DFT results

formula & case & functional & remark & solute binding energy relative to a substitutional site in bulk NiSi$_2$, negative if bound [eV] \\
\hline
substitutional S on the Ni sublattice at the Σ5 (310)/[001] STGB in fluorite NiSi$_2$ & solute at the Ni site with the most free volume, 1 atom per 0.92 nm² & r2SCAN meta-GGA & not checked against measurements; the solute relaxes over 1 Å off that site & -2.62 \\